{"formula": "InGaZnO4 quenched into the amorphous state at 270 K ps⁻¹", "case": "O atom (bonded to 2 In and 1 Ga; 3.33 Å from the defect) at an O vacancy holding two H (charge +2; as one H on metal and a hydroxyl; the missing O was bonded to 2 In and 2 Ga; nearest metals Ga at 1.8 Å, In at 2.0 Å, Ga at 2.4 Å, In at 2.6 Å and In at 3.7 Å)", "xc": "r²SCAN", "remark": "such values missed their lab check; a learned potential made the glass", "¹⁷O NMR quadrupolar coupling parameter C_Q [MHz]": 6.11, "ηQ": 0.33}